Computed values

Q: What does DFT-r2SCAN give for missing O atom with F added, near the boundary of amorphous Al2O3 on amorphous InGaZnO4 (within non-crystalline InGaZnO4, 6.4 Å from interface no. 1) (remark: one site in one model; the defect moves or rebonds away from this site; a lower structure may be missing; not checked against measurements)?
A: The binding energy versus interstitial F 6.3 Å into amorphous InGaZnO4, positive if bound, p-type limit with E_F at the a-InGaZnO4 VBM is -0.33 eV and the E_b(F) referenced to F interstitial 6.3 Å inside a-InGaZnO4, bound > 0, E_F = midgap of a-InGaZnO4 is 0.45 eV.